Simulation summary

[r²SCAN] BaGe₂P₂ (P4₂mc): net magnetic moment = 0.00 μB/atom
[r²SCAN+U] AlCu₁₆La₁₅O₄₈ (R3): volume = 11.5 Å³/atom
[r²SCAN+D4] Ga₂SeS (P3̄m1): net magnetic moment = 0.00 μB/atom
[r²SCAN+rVV10] NiZr2Te4 (Cm): volume = 26.1 Å³/atom